Computed values

optB88-vdW//rev-vdW-DF2 gives Ru(PF₃)₅ adsorbed on the Ru(0001) surface precovered with 7.5 × 10^14 O atoms/cm² (slab cell with a surface area of 1.59 nm²) (remark: the same calculation in rev-vdW-DF2 missed its lab check on clean surfaces) an E_ad (negative = bound) of -1.00 eV and a weakening of adsorption relative to the clean surface (positive if weaker) of -0.26 eV. PBE0-D3(BJ)/SMD//B3LYP-D4 with 12 explicit outer waters predicts that the aqueous equilibrium [Cu(C6H5N3)(H2O)2]⁺ ⇌ [Cu(C6H4N3)(H2O)] + H2O + H⁺ (ligand, in any protonation state: benzotriazole) (remark: the same calculation in ωB97M-V/SMD missed its lab check; the method's mean absolute error on like measurements is 2.2 log units) has a pKa (25 °C) of 2.5. r2SCAN gives an O atom (bonded to 4 In; 3.31 Å from the defect) at interstitial H (charge -1; as a hydroxyl; nearest metals In at 2.6 Å, In at 2.6 Å, In at 3.2 Å, Ga at 3.2 Å and In at 3.3 Å) in amorphous In-Ga oxide (In:Ga = 3:1) (remark: not checked against measurements; a learned potential made the glass; it may ionize in a larger cell; metals trap two of the electrons, and in HSE06 such forms are almost never as stable as charge +1; without the cell's charged background, about 0.2 eV higher per unit of positive charge; with the core hole its sign may differ) an initial-state oxygen 1s core-electron binding energy minus its mean value in the film without defects of -0.07 eV and an O 1s BE shift (initial state only, same atom, defective minus pristine) of -0.06 eV. r2SCAN+rVV10 gives one NO molecule in CH₂-bridged OSG (SiCOH) with CH₂ at 25% of the bridging sites (modeled as Si₃₂C₁₆O₄₈H₃₂) (bottleneck geometry for a single cell: centre to nearest atom of the empty glass 2.4 Å, ring composition 7 Si and 7 O, shortest guest–glass separation N···O 2.57 Å) (remark: the glass is a bond-switching model; the search can miss sites where the gas takes an electron or reacts) a jump distance of 4.8 Å, a maximum net displacement of a glass atom in the jump over the barrier of 0.2 Å, a saddle-point energy of that single hop relative to its higher-energy endpoint (lower-precision settings) of 0.41 eV and a ΔE‡ for that one hop from the deeper to the shallower site (coarser settings) of 0.52 eV.